According to hybrid DFT (HSE06), Ti3Pb (Cmcm) has a formation energy per atom of -0.09 eV per atom.

At the WC level, double half-Heusler Ti2Ni2InSb shows a formation energy per atom of -0.45 eV per atom.

According to PET-MAD-S 1.6 (machine-learned potential), Na3BiSb2Te6 (C2/m) has a formation energy per atom of -0.58 eV per atom.

At the vdW-DF level, hafnium ruthenium bromide (HfRuBr6) (P-31m) shows a formation energy per atom of -1.25 eV per atom.

At the r2SCAN+rVV10 level, Sr2IrCoSi2 (P-4m2) shows a formation energy per atom of -0.61 eV per atom.

At the LAK level, indium bismuth telluride (InBiTe2) (R3m) (remark: doubtful: it includes the strain energy of another functional's geometry) shows a formation energy per atom of -0.21 eV per atom.

At the hybrid DFT (HSE06) level, BaGa2PbO6 (R-3) shows a formation energy per atom of -1.80 eV per atom.

At the DFT-LDA level, platinum monoboride (P-3m1) (remark: doubtful: it includes the strain energy of another functional's geometry) shows a formation energy per atom of -0.19 eV per atom.

According to DFT (PBEsol), barium strontium yttrium selenide (BaSrY2Se6) (Cm) has a formation energy per atom of -1.70 eV per atom.

At the SevenNet-0 (machine-learned potential) level, lanthanum scandium sulfide (La3ScS4) (Pm-3m) shows a formation energy per atom of -2.02 eV per atom.

According to MACE-MPA-0 (machine-learned potential), Mn2Fe2PdCo (P2/m) has a formation energy per atom of 0.11 eV per atom.

According to PET-OMat-S (machine-learned potential), AlGa3Sb3P (R3m) has a formation energy per atom of -0.18 eV per atom.

According to hybrid DFT (HSE06), indium gallium aluminum antimonide (In2GaAlSb4) (Amm2) has a formation energy per atom of -0.23 eV per atom.

According to DFT (r2SCAN), copper chromium scandium oxide (Cu2CrScO4) (C2/m) has a formation energy per atom of -2.15 eV per atom.

At the DFT (r2SCAN) level, cadmium mercury zinc sulfide (CdHgZnS3) (Pmm2) shows a formation energy per atom of -0.67 eV per atom.

According to r2SCAN+SOC, Ta2WCN2 (Pm) has a formation energy per atom of -0.75 eV per atom.

At the hybrid DFT (HSE06) level, Cs2MgCdBr6 (Fm-3m) shows a formation energy per atom of -1.62 eV per atom.

At the SevenNet-l3i5 (machine-learned potential) level, ordered Cd0.2Zn0.8S (R3m) shows a formation energy per atom of -0.76 eV per atom.

At the SOGGA level, strontium nickel oxide (Sr3NiO4) (R-3c) shows a formation energy per atom of -2.22 eV per atom.

At the AM05 level, Pt3Sn4 intermetallic (C2/m) (remark: doubtful: it includes the strain energy of another functional's geometry) shows a formation energy per atom of -0.43 eV per atom.

According to RPA@r2SCAN, LiTiIrSn intermetallic (F-43m) has a formation energy per atom of -0.74 eV per atom.

At the PBEsol+D3(BJ) level, barium hexafluoroplumbate(IV) (R-3) (remark: doubtful: it includes the strain energy of another functional's geometry) shows a formation energy per atom of -2.75 eV per atom.

According to DFT (PBEsol), AcOH (R-3m) has a formation energy per atom of -2.18 eV per atom.

At the vdW-DF-cx level, titanium tungsten boride (TiWB2) (Amm2) shows a formation energy per atom of -0.83 eV per atom.